Computed values

an independent-particle absorption spectrum (r2SCAN, shifted to HSE06's gap) predicts that Rb2K2BeAs2 (R-3m) has an electronic permittivity by independent particles of 4.74, a spread of the onset of absorption between polarisations of 0.07 eV and a theoretical height of the onset of absorption above the band gap of 0.90 eV.
r2SCAN+rVV10 with independent particles and HSE06's gap gives K2BaSnTe4 (I-42m) an electronic permittivity by independent particles of 6.52, a spread of the onset of absorption between polarisations of 0.13 eV, a limiting solar efficiency of a film 500 nm thick of 12.9 % and an absorption coefficient at 589 nm of 0.39 per μm.
r2SCAN+rVV10 with independent particles and r2SCAN+rVV10's gap predicts that monoclinic In2Se2S (Cc) has an electronic permittivity by independent particles of 7.01 and a spread of the onset of absorption between polarisations of 0.33 eV.
r2SCAN with independent particles and HSE06's gap predicts that monoclinic LiMg2TcN4 (Pc) has an electronic permittivity by independent particles of 5.85, a Abbe number of 10.1, a spread of the onset of absorption between polarisations of 0.08 eV, a limiting solar efficiency of a film 500 nm thick of 2.4 % and an absorption coefficient at 589 nm of 0.00 per μm.
r2SCAN+rVV10 with independent particles and r2SCAN+rVV10's gap gives CsNi2Te3 (P-3m1) an electronic permittivity by independent particles of 17.56 and a spread of the onset of absorption between polarisations of 0.33 eV.
an independent-particle absorption spectrum (r2SCAN+D4, shifted to HSE06's gap) gives monoclinic niobium pentabromide (C2/m) an electronic permittivity by independent particles of 5.33, a spread of the onset of absorption between polarisations of 0.06 eV and a theoretical height of the onset of absorption above the band gap of 0.17 eV.
r2SCAN with independent particles and HSE06's gap gives trigonal SrCa2Mg6N6 (P-3m1) an electronic permittivity by independent particles of 4.92, a Abbe number of 13.3, a spread of the onset of absorption between polarisations of 0.07 eV, a limiting solar efficiency of a film 500 nm thick of 3.1 % and an absorption coefficient at 589 nm of 0.00 per μm.
r2SCAN+rVV10 with independent particles and HSE06's gap predicts that tetragonal LiCaTeI (P4/mmm) has an electronic permittivity by independent particles of 4.90, a Abbe number of 12.7, a spread of the onset of absorption between polarisations of 1.39 eV, a limiting solar efficiency of a film 500 nm thick of 4.4 % and an absorption coefficient at 589 nm of 0.00 per μm.
r2SCAN+rVV10 with independent particles and r2SCAN+rVV10's gap predicts that rhombohedral Na5MgSnSb (R3m) has an electronic permittivity by independent particles of 13.55 and a spread of the onset of absorption between polarisations of 0.27 eV.
an independent-particle absorption spectrum (r2SCAN, shifted to HSE06's gap) gives hexagonal CaIn2P2 (P6_3/mmc) an electronic permittivity by independent particles of 10.04, a long-wave birefringence by independent particles of 0.184, a long-wave refractive index by independent particles of 3.17, a spread of the onset of absorption between polarisations of 0.94 eV and a theoretical height of the onset of absorption above the band gap of 0.38 eV.
r2SCAN with independent particles and HSE06's gap predicts that NASICON-type NaTi2(AsO4)3 has an electronic permittivity by independent particles of 3.37, a Abbe number of 25.7, a spread of the onset of absorption between polarisations of 0.12 eV and an absorption coefficient at 589 nm of 0.00 per μm.
an independent-particle absorption spectrum (r2SCAN, shifted to HSE06's gap) predicts that rhombohedral ScGaS2 (R-3m) has an electronic permittivity by independent particles of 8.46, a long-wave birefringence by independent particles of 0.196, a long-wave refractive index by independent particles of 2.91, a spread of the onset of absorption between polarisations of 0.26 eV and a theoretical height of the onset of absorption above the band gap of 1.53 eV.
r2SCAN with independent particles and HSE06's gap predicts that cubic Ba2CaMoO6 (Fm-3m) has an electronic permittivity by independent particles of 4.58, a Abbe number of 18.5, a spread of the onset of absorption between polarisations of 0.00 eV and an absorption coefficient at 589 nm of 0.00 per μm.
an independent-particle absorption spectrum (r2SCAN+D4, shifted to HSE06's gap) gives monoclinic Si4OCl4 (Pm) an electronic permittivity by independent particles of 4.01, a long-wave birefringence by independent particles of 0.270, a long-wave refractive index by independent particles of 2.00 and a theoretical height of the onset of absorption above the band gap of 0.28 eV.
an independent-particle absorption spectrum (r2SCAN, shifted to HSE06's gap) gives tetragonal KMgAs (P4/nmm) an electronic permittivity by independent particles of 6.34, a spread of the onset of absorption between polarisations of 0.43 eV and a theoretical height of the onset of absorption above the band gap of 0.08 eV.
r2SCAN+D4 with independent particles and r2SCAN+D4's gap predicts that monoclinic antimony telluroiodide (C2/m) has an electronic permittivity by independent particles of 12.28 and a spread of the onset of absorption between polarisations of 0.16 eV.
an independent-particle absorption spectrum (r2SCAN, shifted to HSE06's gap) gives tetragonal ThHf3O8 (P-42m) an electronic permittivity by independent particles of 4.34, a long-wave birefringence by independent particles of 0.050, a long-wave refractive index by independent particles of 2.08, a birefringence at 589 nm, if that lies below the direct gap of 0.053, a refractive index at 589 nm, if that lies below the direct gap of 2.12 and a spread of the onset of absorption between polarisations of 0.04 eV.
r2SCAN+rVV10 with independent particles and HSE06's gap gives monoclinic sodium beryllium fluoroborate (Cc) (gap: HSE06, wavelength: 589, thickness: 500) an electronic permittivity by independent particles of 1.90.
r2SCAN+rVV10 with independent particles and HSE06's gap predicts that YScCl3 (C2/m) (gap: HSE06, wavelength: 1550, thickness: 500) has an electronic permittivity by independent particles of 7.55.
r2SCAN with independent particles and HSE06's gap gives Nb2O5 (I41/amd) an electronic permittivity by independent particles of 5.15, a Abbe number of 16.1, a spread of the onset of absorption between polarisations of 0.51 eV, a limiting solar efficiency of a film 500 nm thick of 0.2 % and an absorption coefficient at 589 nm of 0.00 per μm.
r2SCAN with independent particles and HSE06's gap gives tetragonal Sn2Nb2O7 (I4_1) an electronic permittivity by independent particles of 6.78, a spread of the onset of absorption between polarisations of 0.18 eV, a limiting solar efficiency of a film 500 nm thick of 24.0 % and an absorption coefficient at 589 nm of 5.07 per μm.
r2SCAN with independent particles and r2SCAN's gap gives tetragonal magnesium germanium phosphide (P-4m2) an electronic permittivity by independent particles of 9.38 and a spread of the onset of absorption between polarisations of 0.44 eV.
r2SCAN+rVV10 with independent particles and r2SCAN+rVV10's gap predicts that rhombohedral KScSe2 (R-3m) (gap: own, wavelength: 589, thickness: 500) has an electronic permittivity by independent particles of 6.40.
r2SCAN+rVV10 with independent particles and HSE06's gap gives rhombohedral gallium(II) sulfide (R-3m) an electronic permittivity by independent particles of 6.14, a spread of the onset of absorption between polarisations of 1.08 eV, a limiting solar efficiency of a film 500 nm thick of 6.6 % and an absorption coefficient at 589 nm of 0.00 per μm. Experimentally, GaS (hexagonal, P63/mmc) has an electronic permittivity of 5.3 (along c).
an independent-particle absorption spectrum (r2SCAN+rVV10, shifted to HSE06's gap) gives tetragonal Be10P2Se7 (P4_2/nmc) an electronic permittivity by independent particles of 6.31, a long-wave birefringence by independent particles of 0.024, a long-wave refractive index by independent particles of 2.51, a spread of the onset of absorption between polarisations of 1.37 eV and a theoretical height of the onset of absorption above the band gap of 1.27 eV.
an independent-particle absorption spectrum (r2SCAN, shifted to HSE06's gap) gives trigonal KPd2Se3 (P-3m1) an electronic permittivity by independent particles of 10.96, a spread of the onset of absorption between polarisations of 0.15 eV and a theoretical height of the onset of absorption above the band gap of 0.16 eV.
r2SCAN+rVV10 with independent particles and r2SCAN+rVV10's gap gives trigonal Mg2Ga2Se5 (P-3m1) an electronic permittivity by independent particles of 6.82 and a spread of the onset of absorption between polarisations of 0.36 eV.
r2SCAN+rVV10 with independent particles and HSE06's gap predicts that rhombohedral AsPSe3 (R3m) has an electronic permittivity by independent particles of 33.72, a spread of the onset of absorption between polarisations of 0.02 eV and an absorption coefficient at 589 nm of 66.04 per μm.
PBE with independent particles and HSE06's gap gives KMg4As3 (R-3m) (gap: HSE06, wavelength: 589, thickness: 500) an electronic permittivity by independent particles of 7.77.
r2SCAN+D4 with independent particles and HSE06's gap predicts that monoclinic bismuth oxide iodide (C2/m) (gap: HSE06, wavelength: 589, thickness: 500) has an electronic permittivity by independent particles of 6.32.
r2SCAN+rVV10 with independent particles and r2SCAN+rVV10's gap gives rhombohedral Cs3Ag3As2 (R-3m) an electronic permittivity by independent particles of 7.54 and a spread of the onset of absorption between polarisations of 0.01 eV.
r2SCAN+rVV10 with independent particles and HSE06's gap gives AgGa3As2Se2 (P-4m2) an electronic permittivity by independent particles of 8.94, a spread of the onset of absorption between polarisations of 0.53 eV, a limiting solar efficiency of a film 500 nm thick of 28.8 % and an absorption coefficient at 589 nm of 8.60 per μm.